AuRh$_{2}$La$_{2}$ (#65); DFT-HSE06; calculated band gap: 0.00 eV
NiBaGe (#64), (001) slab, 3.9 Å slab; DFT-PBEsol; calculated smallest direct gap: 0.436 eV
LiCaGaN2 (P21/c), (010) surface, 13.8 Å film; PBEsol+D3; ionization energy: 3.77 eV
VTi$_{3}$GeSi$_{7}$ (#3), neutral silicon vacancy (site 6 of 7), 36-atom simulation cell; DFT-r2SCAN; mean outward shift of the defect site's first shell of neighbours: -0.045 Å; largest shift of a host atom: 0.313 Å
α-magnesium sesquicarbide, gallium-on-magnesium substitution, on 1 of 12 sublattice sites; PBEsol+D3(BJ) (remark: doubtful: it includes the strain energy of another functional's geometry); substitution energy: 2.02 eV
AgIrRu$_{6}$ (#123), neutral ruthenium on the silver site, vs. pure elements, 32 atoms/cell; DFT-r2SCAN; formation energy: -2.03 eV
rutile (titanium dioxide), bromine-on-oxygen substitution, 12.5% Br doping; DFT-PBEsol (remark: doubtful); net spin moment of the cell: 0.175 μB; largest spin moment on one atom: 0.054 μB
PtSrBa (#216), (110) slab, 21.0 Å slab; SevenNet-l3i5+D3(BJ) (machine-learned potential); surface energy: 0.43 J/m2
PdVTe$_{4}$, bismuth-on-vanadium substitution in a sheet, on 1 of 6 sublattice sites; DFT (LDA) (remark: doubtful); work function: 4.88 eV
PdFe$_{3}$Ti$_{4}$ (#123), neutral iron vacancy (site 3 of 3), 32-atom simulation cell; DFT-PBEsol; density of states within about 0.4 eV of the Fermi level: 0.913 states/eV per atom; net spin moment of the cell: 0.000 μB; largest spin moment on one atom: 0.000 μB
Zn$_{2}$Cu$_{7}$Ca$_{3}$ (#12), neutral copper vacancy (7-fold site), vs. pure elements, 36 atoms/cell; r2SCAN+D4 (remark: doubtful: it includes the strain energy of another functional's geometry); formation energy: 0.97 eV
Al$_{3}$PtTi$_{2}$ (#194), neutral titanium on the aluminum site, 36-atom simulation cell; DFT-PBEsol; mean outward shift of the defect site's first shell of neighbours: -0.007 Å; largest shift of a host atom: 0.063 Å
K3Ag2F7 (Ccce); DFT-HSE06; density of states within about 0.4 eV of the Fermi level: 0.197 states/eV per atom
SbTeSe (#12), lead-on-antimony substitution, on 1 of 12 sublattice sites; SG4; calculated gap between filled and empty levels: 0.000 eV
ordered Hf$_{0.6}$Zr$_{0.4}$Se$_{2}$ (#12), freestanding sheet, 1 ML; r2SCAN+D3(BJ); formation energy: -1.47 eV/atom
nickel, (110) slab, 7.3 Å slab; EAM (force field); surface energy: 2.05 J/m2; vs experiment: Ni (Fm-3m): mean surface energy = 1.86 J/m²
Li$_{3}$ClI$_{2}$ (#44), (100) slab, 4.3 Å slab; DFT-HSE06; calculated band gap: 5.86 eV
Zn$_{3}$Ti$_{3}$N (#227); PET-OMat-S (machine-learned potential); formation energy: -0.74 eV/atom
AlAu (#63), cadmium-on-aluminum substitution, on 1 of 12 sublattice sites; vdW-DF-C09 (remark: doubtful: it includes the strain energy of another functional's geometry); substitution energy: 0.55 eV
ordered Sn$_{0.25}$Ge$_{0.5}$Si$_{0.25}$Te$_{0.5}$S$_{1.5}$ (#1); DFT-PBEsol; formation energy: -0.30 eV/atom
Cu$_{2}$PtMn (#139), gallium-on-copper substitution, 25% Ga doping; OFR2; density of states within about 0.4 eV of the Fermi level: 0.331 states/eV per atom; spin polarisation near the Fermi level: -10.93 %; net spin moment of the cell: 8.211 μB; largest spin moment on one atom: 3.800 μB
MnIn$_{2}$TeO$_{8}$ (#65); DFT-PBEsol; bulk modulus: 173 GPa
ordered HfS$_{0.75}$Se$_{0.75}$Te$_{0.5}$ (#1), neutral selenium on the sulfur site (site 1 of 3), vs. pure elements, 24 atoms/cell; rVV10 (remark: doubtful: it relaxed to a cell whose proportions differ from the given one's by over 8%); formation energy: 0.57 eV
Rh$_{4}$Sc$_{4}$Y$_{5}$ (#87); DFT-PBEsol; volume: 22.0 Å³/atom